HISS run on α-quartz SiO2 in P3221, Ge on Si's site next to a vacancy of O, net spin 1 μB at charge -1 and 0 μB at charge -2 (remark: the same atoms are lower as another defect; this method missed its lab check) finished: ε(1−/2−) − E_v = 8.20 eV, E_c − ε(1−/2−) = 0.77 eV
rev-vdW-DF2 run on N2H4 adsorbed on Rh(211) precovered with hexafluoroacetylacetonate at 1.7 per nm², 1.78 nm² cell, hfac: hexafluoroacetylacetonate (remark: the layer rearranges into a higher form than its reference, and a lower one may exist; the layer has a lower arrangement that the search missed; the search may have missed a lower arrangement of the layer) finished: smallest bond length between N of the adsorbate and Rh of the surface = 2.13 Å, longest N–H bond in the adsorbed species = 1.06 Å, N–N bond distance in the adsorbate = 1.46 Å
r²SCAN run on a-In–Ga–Zn–O with cation ratio In:Ga:Zn = 5:1:3, O atom (bonded to 2 In and 2 Zn; 3.54 Å from the defect) at an O vacancy with one H 2.5 Å away (charge -1; as H on metal; the missing O was bonded to 2 In, 1 Ga and 1 Zn; the metals nearest to the vacant site are In at 1.8 Å, In at 1.9 Å, In at 2.7 Å, In at 3.3 Å and Ga at 3.6 Å) (remark: not checked against measurements; a learned potential made the glass; it may ionize in a larger cell; metals trap two of the electrons, and in HSE06 such forms are almost never as stable as charge +1; without the cell's charged background, about 0.2 eV higher per unit of positive charge; with the core hole its sign may differ) finished: initial-state oxygen 1s core-electron binding energy minus its mean value in the film without defects = 0.39 eV, initial-state oxygen 1s core-electron binding energy minus that of the same atom without the defect = 0.06 eV
CCSD(T) with a fixed core hole on r2SCAN+rVV10 geometries run on gaseous silicon tetrachloride (SiCl4), Cl atom (bonded to Si; one of 4 alike), gas phase, single molecule finished: Cl 2p3/2 XPS chemical shift referenced to the Cl atom bonded to H in the free HCl molecule = -0.59 eV
HSE06+D3(BJ) run on V_N+H near the h-BN/1L-WSe2 interface, 1.9 Å into the h-BN from interface 1 (remark: one site in one model; includes a wider rearrangement of the stack; its depth differs with its charge; not checked against measurements) finished: passivation reaction energy (negative = exothermic) with H2 molecules as the reservoir, E_F at mid-gap of monolayer WSe2 = -0.91 eV
rev-vdW-DF2 run on SiH2I adsorbed on Si-terminated C54-TiSi2(111) precovered with 5.9 I per nm², 1.36 nm² cell (remark: the layer has a lower arrangement that the search missed) finished: shortest Si-Si bond length at the adsorbate/surface interface = 2.40 Å, longest Si–H bond in the adsorbed species = 1.50 Å, Si–I bond length in the adsorbate = 2.48 Å
RPBE run on BAs in F-43m, in uniaxial strain normal to (110), lateral lattice held finished: tensile stress (true) at 18% extension = 28.4 GPa, tensile stress (true) at 21% extension = 29.5 GPa, tensile stress (true) at 24% extension = 29.7 GPa, tensile stress (true) at 27% extension = 29.3 GPa, tensile stress (true) at 30% extension = 28.3 GPa
rev-vdW-DF2 run on reaction MoHCp(CO)3* → MoHCp(CO)2* + CO* on Mo(110) precovered with 1.7 (Cp) per nm², simulation cell of 1.75 nm² in the surface plane (remark: this method missed its lab check on clean surfaces' barriers; an earlier saddle may be higher) finished: energy of the activated complex relative to the reactant in the gas phase = -5.51 eV